DFT results

- cubic ordered CsI<sub>0.25</sub>Br<sub>0.75</sub> (space group Pm-3m): PBE computed direct band gap 4.07 eV
- rhombohedral TaBiBa<sub>2</sub>O<sub>6</sub> (space group R-3), compare: mixture: PBE against the same mixture formation energy from competing phases (GGA-PBE) 6 meV per atom
- tetragonal TlCuC<sub>2</sub>N<sub>2</sub> (space group P4/mmm): HSE06 atomic volume 22.1 Å3/atom
- orthorhombic CrCs<sub>2</sub>F<sub>4</sub> (space group Cmce): r2SCAN+U mass per unit volume 4.61 g/cm³, energy above the lowest-energy combination of other phases 44 meV per atom
- monoclinic NbI<sub>3</sub>Br (space group C2/m): r2SCAN+rVV10 mass per unit volume 5.27 g/cm³, energy above the lowest-energy combination of other phases 6 meV per atom, E<sub>coh</sub> 3.22 eV per atom
- triclinic CrFe<sub>2</sub>Se<sub>4</sub> (space group P-1): r²SCAN net magnetization 0.00 μ_B/atom
- orthorhombic FeHfH<sub>3</sub> (space group Cmcm): r²SCAN atomic volume 7.8 Å3/atom
- CaCu2S2 (space group Pnnm): r²SCAN atomic volume 18.1 Å3/atom
- tetragonal CrMoBH (space group P4/mbm): r²SCAN mass per unit volume 7.62 g/cm³, energy above the lowest-energy combination of other phases 145 meV per atom, E<sub>coh</sub> 4.53 eV per atom, electronic density of states at the Fermi level N(E<sub>F</sub>) 0.62 per eV per atom
- monoclinic Ir<sub>3</sub>InS<sub>6</sub> (space group Pc): r²SCAN shear elastic modulus 78 GPa, Young's modulus (Y) 199 GPa
- monoclinic Li<sub>9</sub>Ge<sub>2</sub> (space group C2/m): r²SCAN max. atomic moment 0.06 μ_B, magnetic polarization J 0.07 T, absolute DOS spin polarization at E<sub>F</sub> 82 %, energy of the lowest non-ferromagnetic order relative to the ferromagnetic state 7 meV per magnetic atom
- orthorhombic WMnBr<sub>5</sub> (space group C222<sub>1</sub>): r2SCAN+U+rVV10 enthalpy of formation -0.83 eV per atom
- CsAgF4 (space group I4/mcm): r²SCAN atomic volume 20.7 Å3/atom
- rhombohedral BiMn<sub>3</sub>Sb<sub>2</sub> (space group R-3m): r²SCAN atomic volume 22.9 Å3/atom
- rhombohedral As<sub>3</sub>P (space group R3): r²SCAN net magnetization 0.00 μ_B/atom
- tetragonal W<sub>5</sub>P<sub>4</sub> (space group I4/m): PBE atomic volume 15.9 Å3/atom